CaMg$_5$Se$_6$ in #12, -0.5% equibiaxial strain in (100) by PBEsol -> lowest ω$_{opt}$(Γ) (< 0 if imaginary) 95.39 cm^-1, average electronic part of the relative permittivity 6.599, long-wavelength index of refraction (isotropic average) 2.569
AlPt$_6$Ti in #123 by EAM (force field) -> lowest ω$_{opt}$(Γ) (< 0 if imaginary) 67.56 cm^-1
MoV$_4$Zr in #216 by PET-OMat-S (machine-learned potential) -> lowest ω$_{opt}$(Γ) (< 0 if imaginary) 169.1 cm^-1
Co$_2$Ge$_2$In in #164 by SevenNet-l3i5 (machine-learned potential) -> lowest ω$_{opt}$(Γ) (< 0 if imaginary) 15.12 cm^-1
orthorhombic barium calcium cadmium telluride (BaCaCdTe₃) in #63 by SevenNet-l3i5 (machine-learned potential) -> lowest ω$_{opt}$(Γ) (< 0 if imaginary) 17.73 cm^-1
AsGa$_3$InP$_3$ in #160, -0.5% equibiaxial strain in (0001) by GFN1-xTB (tight binding) -> lowest ω$_{opt}$(Γ) (< 0 if imaginary) 33.93 cm^-1
BaHLiO in #129 by LDA -> lowest ω$_{opt}$(Γ) (< 0 if imaginary) 83.46 cm^-1, average electronic part of the relative permittivity 4.489, long-wavelength index of refraction (isotropic average) 2.119, signed birefringence (n$_ε$ − n$_ω$) 0.030
Hf$_2$S$_3$Se in #6, -2.25% equibiaxial strain in (100) by rVV10 -> lowest ω$_{opt}$(Γ) (< 0 if imaginary) 56.01 cm^-1
CdCl$_6$Cs$_2$Sr in #225 by PET-MAD-S 1.6+D3(BJ) (machine-learned potential) -> lowest ω$_{opt}$(Γ) (< 0 if imaginary) -59.71 cm^-1
AgBr$_3$Pb in #6, +2.4% biaxial strain in (001), no Poisson relaxation by r2SCAN -> lowest ω$_{opt}$(Γ) (< 0 if imaginary) 14.57 cm^-1, average electronic part of the relative permittivity 3.913, long-wavelength index of refraction (isotropic average) 1.978
LiZr$_3$ in #59 by PBEsol -> lowest ω$_{opt}$(Γ) (< 0 if imaginary) 43.85 cm^-1
Be$_2$Se$_4$TeZn$_3$ in #160 by PBEsol -> lowest ω$_{opt}$(Γ) (< 0 if imaginary) 39.59 cm^-1, average electronic part of the relative permittivity 7.150, average κ$_L$ at room temperature 16.03 W m-1 K-1, lattice thermal conductivity perpendicular to the c axis at room temperature 18.49 W m-1 K-1, Tr(κ$_L$)/3 at room temperature with zero isotopic mass variance 17.21 W m-1 K-1, long-wavelength index of refraction (isotropic average) 2.674
Ge$_8$PbSi$_3$ in #156 by r2SCAN -> lowest ω$_{opt}$(Γ) (< 0 if imaginary) 34.07 cm^-1
Bi$_2$Ca in #63 by LDA -> lowest ω$_{opt}$(Γ) (< 0 if imaginary) 30.43 cm^-1
FeMgPt$_2$ in #123, +0.5% equibiaxial strain in (001) by SevenNet-l3i5 (machine-learned potential) (remark: doubtful: it relaxed to a cell whose proportions differ from the given one's by over 8%) -> lowest ω$_{opt}$(Γ) (< 0 if imaginary) 68.03 cm^-1
BiCuIn in #186 by PBEsol -> lowest ω$_{opt}$(Γ) (< 0 if imaginary) 39.90 cm^-1